Simulation summary

Q: What does PBEsol give for NiAl [Pm-3m] (in tension along [111], other stresses relaxed) (remark: past the first instability in r2SCAN)?
A: The true tensile stress (at 15% tensile strain) is 22.0 GPa, the true tensile stress (at 17.5% tensile strain) is 22.7 GPa, the true tensile stress (at 20% tensile strain) is 23.2 GPa, the true tensile stress (at 22.5% tensile strain) is 23.4 GPa, the true tensile stress (at 25% tensile strain) is 23.4 GPa and the true tensile stress (at 27.5% tensile strain) is 23.3 GPa.

Q: What does ωB97X-D3(BJ) give for gaseous CoBr(CO)2⁻ (doublet, anion of: bromodicarbonylcobalt)?
A: The Co-Br distance is 2.351 Å, the Co-C distance (center to ligand) is 1.763 Å, the smallest Br-Co-C angle is 131 degrees, the largest Br-Co-C angle is 132 degrees and the C-Co-C angle is 97 degrees.

Q: What does r2SCAN+rVV10 give for a loss peak (mostly the O-H stretch of hydrogen-bonded OH bonded to two Al and Hf; the lower in wavenumber of 2 such) in the infrared difference spectrum (after less before, reacting groups only, field normal to the surface, 20 cm-1 line width) of the step O-H* + O-HfCl3* → (O)2HfCl2* + HCl (earlier: HfCl4 binds at O-H and loses Cl as HCl) on hydroxylated α-Al2O3(0001) with a bridging OH density of 15.3 nm⁻² (A_cell = 1.4 nm²) (remark: not checked against measurements; the product may have lower forms)?
A: The infrared intensity lost (per cell, as that of one line of the same height) is 3.6 km/mol.

Q: What does r²SCAN give for an additional aluminum atom in the amorphous Ta36Si14N50 matrix (optimized from starting points in the largest free-volume pockets, avg. over sites) (remark: this method missed its lab check; a learned potential made the glass; the glass settled further at some sites; single hops understate the barrier to diffusion)?
A: The barrier of the easiest single hop is 1.50 eV and the solution energy at the easiest hop's saddle (against bulk Al) is 0.89 eV.

Task: estimate the one-shot HSE06 on r2SCAN+rVV10 orbitals and geometries result for an unsupported (100) nanosheet comprising 6 cationic layers of orthorhombic Pca21-ZrO2 (polar axis: c, surface substitution: O by NH, 2 per face, cell area: 26 Å²) (remark: this method missed its lab check; sensitive to the arrangement of H; the k-mesh can miss a band edge).
Answer: ionisation energy (from the bulk band edge, mean of both faces) 6.67 eV

Q: What does HSE06 on r2SCAN+rVV10 geometries give for polar o-Hf0.5Zr0.5O2 with 6.25% of the cations replaced by Gd and 1.56% of the O sites left vacant as compensation (in-plane lattice fixed to the polar phase's (111) plane at -1% biaxial strain, most stable orientation of this phase, one Hf15Zr15Gd2O63 special quasirandom structure) (remark: not checked against measurements)?
A: The energy relative to the polar Pca21 film is 0.0 meV per formula unit.

Task: estimate the PBEsol ΔSCF on r2SCAN+rVV10 geometries result for a C atom (bonded to 2 H, N and C; one of 2 alike) of gaseous bis(1-dimethylamino-2-methyl-2-propoxo)nickel (Ni(dmamp)2) (free gas-phase molecule) (remark: its lab check passed, but lacked some of these elements).
Answer: core-level C 1s binding energy (from the vacuum level, calibrated to one measured line) 290.77 eV and core-level C 1s binding-energy shift (relative to C bonded to 4 H in gaseous CH4) -0.07 eV

Q: What does HSE06 (partly with r2SCAN force constants) + T-matrix and Boltzmann transport give for B-site Ti in c-BN (1E20 defects/cc, defect charge +1, free-carrier scattering off) (remark: the same calculation in r2SCAN missed its lab check on dopants that give free carriers; the defect's scattering is probably a little low; from a small supercell, whose images affect the defect strongly)?
A: The lattice thermal conductivity at 300 K (free paths limited by boundaries to 20 nm) is 56.6 W/(m K), the lattice thermal conductivity at 300 K (free paths limited by boundaries to 100 nm) is 133 W/(m K) and the lattice thermal conductivity at 300 K (free paths limited by boundaries to 1000 nm) is 221 W/(m K).

Q: What does HISS give for a Si dangling bond (backed by three Si) near the interface of HfO2/SiO2 on Si(001) (model 2) (top interface SiO2/Si(001), no. 1, 0.8 Å on the Si side) (remark: one site in one model; the same calculation in HSE06 failed its lab check)?
A: The effective correlation energy U (charge 0) is 1.01 eV.

Task: estimate the transition-state theory on rev-vdW-DF2//r2SCAN+rVV10 result for the reaction O-SiMe3* + H → O-SiMe2(CH2)* + H2 (hydrogen abstraction by a radical; following O-H* + SiMe3(NMe2) → O-SiMe3* + HNMe2; the grafted Si is bonded to one O of the surface) on alpha-cristobalite SiO2 (101) surface, single silanol coverage 4.9 /nm² (lateral cell area of 1.63 nm²) (remark: not checked against measurements).
Answer: log10 of the rate of crossing the barrier in s⁻¹ (from the gas at 1 Torr, per free site, 100 °C) 4.6, log10 of the rate of crossing the barrier in s⁻¹ (from the gas at 1 Torr, per free site, 200 °C) 4.8, log10 of the rate of crossing the barrier in s⁻¹ (from the gas at 1 Torr, per free site, 300 °C) 4.9 and log10 of the rate of crossing the barrier in s⁻¹ (from the gas at 1 Torr, per free site, 400 °C) 5.0

Q: What does rev-vdW-DF2 give for cyclo-C(CH2CH3)CH2CH2CH2CH adsorbed on Ir(211) (remark: this method missed its lab check on binding energies)?
A: The harmonic free energy of adsorption at 10 Pa (200 °C) is -1.01 eV, the harmonic free energy of adsorption at 10 Pa (300 °C) is -0.73 eV and the harmonic free energy of adsorption at 10 Pa (400 °C) is -0.44 eV.

Task: estimate the B3LYP-D4/C-PCM with no outer waters result for [Cu(C3H6NO3)(H2O)4]+ in aqueous media (octahedral, doublet, ligand bound by 1 amine N and 1 carboxyl O, protonated at alcohol O; ligand, in any protonation state: L-serinate).
Answer: bond length from Cu to the ligand's carboxyl O 1.964 Å, bond length from Cu to the ligand's amine N 2.008 Å, shortest bond length from Cu to water 2.045 Å and longest bond length from Cu to water 2.411 Å

Task: estimate the DLPNO-CCSD(T)/CBS//B3LYP-D4 plus ωB97M-V/SMD solvation result for the aqueous reaction in which water, with the aid of HF, breaks the Si-F bond on post-halogen-etch silicon (modeled as the cluster Si(SiH3)3-F) (1 M etchant, 3 more waters treated explicitly, associative channel) (remark: this method missed its lab check).
Answer: Gibbs energy of the reactant complex relative to the separated reactants (25 °C) 34.6 kJ/mol, Gibbs energy of the intermediate relative to the separated reactants (adduct, 25 °C) 51.0 kJ/mol, Gibbs energy of the second transition state relative to the separated reactants (Si-F breaks and H transfer, 25 °C) 88.1 kJ/mol and Gibbs energy of the product complex relative to the separated reactants (25 °C) 56.8 kJ/mol

Task: estimate the r²SCAN result for a pair made of N on a lattice site and S on a lattice site in diamond-cubic Ge (experimental lattice constants, q = +1, C_3v point group).
Answer: mean distance from N to 3 Ge neighbours (for the defect's N, 64-site cell, one k-point) 1.949 Å, mean distance from S to 3 Ge neighbours (for the defect's S, 64-site cell, one k-point) 2.405 Å and net spin moment 0 μB

Q: What does transition-state theory on rev-vdW-DF2//r2SCAN+rVV10 (no better than guessing on published processes) give for the initial uptake of MoCl5 after the inhibitor pyridine (100 Pa; a layer with a one-molecule gap in each cell wherever it stays) on clean (111) surface of copper in comparison with amorphous SiO2 bearing 4.1 OH per square nanometer (p_precursor = 10 Pa) (remark: this method missed its lab check on sticking probabilities; first steps on ideal surfaces, not a film's selectivity; one patch of a glass that a learned potential made; the slab has a lower form; this approach missed its lab check on selectivity)?
A: The log10 of the uptake rate on Cu(111) over that on SiO2 (250 °C) is 2.0, the log10 of the uptake rate on Cu(111) over that on SiO2 (400 °C) is 2.5 and the log10 of the uptake rate on Cu(111) over that on SiO2 (550 °C) is 1.9.

Q: What does r²SCAN give for the (112) TB in β-Ga2O3 (remark: not checked against measurements)?
A: The work of separation is 1.70 J/m².